{"compound": "CrSbO4", "space_group": "P2_1/c", "method": "HSE06", "maximum absolute local magnetic moment on Cr (atomic-sphere integration) [μB]": 2.46}
{"compound": "SrEuNiO2Br2", "space_group": "I4mm", "method": "r2SCAN+U", "m* of holes parallel to the (001) plane [mₑ]": 46}